First-principles data

According to PET-OMat-S (machine-learned potential), a neutral K vacancy (site 1 of 2) in K3In2Br5 (I4/mmm) (30-atom cell, from the pure elements) has an E_f of 2.75 eV.
At the r2SCAN+SOC level, neutral antisite Y on the Au sublattice (Y(Au)) (site 2 of 2) in YPtAu₂ (#119) (36-atom host supercell, chemical potentials taken from the elemental phases) (remark: doubtful: it includes the strain energy of another functional's geometry) shows an E_f of -0.24 eV.
According to hybrid DFT (HSE06), a neutral vacant Br site (Va(Br)) (site 2 of 2) in NaLiSn₂Br₆ (#146) (30-atom host supercell, chemical potentials taken from the elemental phases) (remark: doubtful: it includes the strain energy of another functional's geometry) has an E_f of 2.73 eV.
According to SevenNet-l3i5 (machine-learned potential), a neutral F vacancy in LiF2H (R-3m) (32-atom cell, from the pure elements) has an E_f of 6.20 eV.
At the DFT-PBEsol level, neutral antisite Cr on the Mn sublattice (Cr(Mn)) in Cr₃MnGa₂ (#99) (24-atom host supercell, chemical potentials taken from the elemental phases) (remark: doubtful: the cells may be in different spin or electronic states, so their differences needn't come from the stated change) shows an E_f of 0.16 eV.
According to hybrid DFT (HSE06), a neutral S vacancy in Y2SSe2 (Cmcm) (30-atom cell, from the pure elements) (remark: doubtful: it includes the strain energy of another functional's geometry) has an E_f of 4.62 eV.
According to r2SCAN+SOC, a neutral vacant Sc site (Va(Sc)) in Mg₂Sc₃Pd₃ (#193) (32-atom host supercell, chemical potentials taken from the elemental phases) (remark: doubtful: it includes the strain energy of another functional's geometry) has an E_f of 2.82 eV.
According to DFT (LDA), neutral interstitial Sc (Scᵢ) in MgSc₂Br₆ (#12) (27-atom host supercell, chemical potentials taken from the elemental phases) (remark: doubtful: it includes the strain energy of another functional's geometry) has an E_f of 1.32 eV.